Sc2Ru3Al [Cmmm], (100) surface, 10.8 Å film
functional: DFT-PBEsol
workfunction: 4.34 eV

1T-ZrTe2 [P-3m1], Ti substituting for Zr, 1 in 9
functional: OFR2
DOS within ~0.4 eV of EF: 0.312 states/eV per atom

(110)-oriented Cr₂FeAl surface [F4̄3m], 4.0-Å-thick slab
functional: PBEsol+SOC
remark: doubtful
DOS within ~0.2 eV of EF: 0.934 states/eV per atom
maximum local spin moment: 2.236 μB
highest atom-resolved orbital moment mL in absolute value: 0.040 μB

Ba₂Pt₅Ga₄ [Fmmm], Ga-site Si (Si_Ga), sublattice concentration 1/12
functional: DFT-r2SCAN
DOS within ~0.4 eV of EF: 0.383 states/eV per atom

Zn₃CdSe₄ [Amm2]
functional: vdW-DF-cx
formation energy: -0.53 eV atom⁻¹

Pd₂Cu₇Al₂Sn [Imm2]
functional: DFT-r2SCAN
remark: doubtful: it includes the strain energy of another functional's geometry
formation energy: -0.25 eV atom⁻¹

Fe₂Pt₂Ni₅ [C2/m]
functional: r²SCAN+rVV10
calculated VBM–CBM gap: 0.00 eV

NbSn4S8Se2 [P-3m1], Bi substituting for Se, 1 in 6
functional: HSE06+D3(BJ)
remark: doubtful: the cells may differ in a second way, such as a distortion that only some of them made, so their differences needn't come from the stated change
DOS within ~0.4 eV of EF: 0.100 states/eV per atom

Ag₂CuSnS₄ [I4̄], Sn-site Al (Al_Sn), sublattice concentration 1/4
functional: DFT-r2SCAN
DOS within ~0.4 eV of EF: 0.588 states/eV per atom

CuSnSbSe₃ [P2₁/m], neutral native Sn interstitial (Snᵢ), 24 atoms per supercell, pure elements as reference
functional: DFT (LDA)
E_form: 0.90 eV

Ti5Ir6Zn [Immm], (001) surface, 18.5 Å film
functional: r²SCAN+D3(BJ)-ATM
surface energy γ: 2.83 J m-2

Co₃Pt₂Cu₃ [Pmmm], neutral Pt vacancy (V_Pt) (next to 4 Co and 8 Cu), simulation box of 32 atoms
functional: DFT-PBEsol
mean radial shift ⟨Δr⟩ of the defect's first neighbours (negative if inward): -0.036 angstrom
largest atomic shift in the host crystal: 0.066 angstrom

Ge₅S₂Se₂Te [Cm], neutral Se vacancy (V_Se) (site 2 of 2), 30 atoms per supercell, pure elements as reference
functional: DFT-PBEsol
E_form: 2.37 eV

HfTiZrNi₄Si₄ [Imm2]
functional: PET-OMat-S (machine-learned potential)
compression modulus: 169 GPa

(101̄0)-oriented LaHfAs₂ surface [R3̄m], 9.2-Å-thick slab
functional: DFT-PBEsol
calculated VBM–CBM gap: 0.00 eV

(100)-oriented YNiGe₃ surface [Cmmm], 4.0-Å-thick slab
functional: DFT-r2SCAN
remark: doubtful
DOS within ~0.2 eV of EF: 0.560 states/eV per atom

KCd₂Zn₂As₃ [R3̄m], As-site P (P_As) (4-fold site), sublattice concentration 1/12
functional: r²SCAN+D3(BJ)-ATM
ΔE_sub: 0.03 eV

(112̄0)-oriented SrHOBr surface [P6₃mc], 4.1-Å-thick slab
functional: WC
electron affinity (EA): 1.12 eV

PdN₂O₆, two-dimensional structure
functional: SCAN
valence band maximum below the vacuum level: 7.32 eV

CoAl₆Si₂ [P31m], Si-site Ni (Ni_Si), sublattice concentration 1/12
functional: DFT-PBEsol
remark: doubtful
ΔE_sub: -1.14 eV

Si4Ge3Sn [Pmm2]
functional: HSE06@PBE
calculated maximum gap around the Fermi energy: 0.880 eV
calculated E_gap (HOMO-LUMO): 0.880 eV

Ba₄Sn₃TeS₁₂ [Pm]
functional: DFT-r2SCAN
remark: doubtful: it includes the strain energy of another functional's geometry
formation energy: -1.20 eV atom⁻¹

Ga₂SnI₆ [R3], two-dimensional structure, 1 ML
functional: DFT (LDA)
valence band maximum below the vacuum level: 6.22 eV

BaGdO3 [R-3c], (10-10) surface, 7.1 Å film
functional: DFT-r2SCAN
calculated VBM–CBM gap: 0.65 eV

Hf₄NbMoC₂N₄ [P1]
functional: DFT-r2SCAN
DOS within ~0.4 eV of EF: 0.349 states/eV per atom
energy of mixing ΔE_mix (reference states: Hf₄NbMoN₆ and Hf₄NbMoC₆, both in space group Amm2): -9.375 meV atom⁻¹

(010)-oriented Y₂Cu₂O₅ surface [C2/m], 7.8-Å-thick slab
functional: DFT-HSE06
electron affinity (EA): 4.22 eV

Ba₄Zn₂AgAl [Pmm2]
functional: DFT-r2SCAN
mean bond length at the Ag site for 2-fold coordination: 2.644 angstrom

(010)-oriented TiCo₆Al₅ surface [Cmmm], 12.0-Å-thick slab
functional: DFT-PBEsol
surface energy γ: 2.20 J m-2

Sc₄Ga₂AlBN₈ [P1]
functional: DFT (LDA)
remark: doubtful: it includes the strain energy of another functional's geometry
formation energy: -1.62 eV atom⁻¹

Cu₃AlTe₄ [I4̄2m], neutral Cu vacancy (V_Cu) (site 1 of 2), 32 atoms per supercell, pure elements as reference
functional: optB88-vdW
remark: doubtful: it includes the strain energy of another functional's geometry
E_form: 0.54 eV

SrHfCu₄Al₂ [P6̄m2]
functional: r²SCAN+D3(BJ)-ATM
DOS within ~0.4 eV of EF: 0.436 states/eV per atom

AgInSe2 [Pna21]
functional: HSE12s
calculated VBM–CBM gap: 1.23 eV
lab value: AgInSe2 (I-42d): band gap 1.18 eV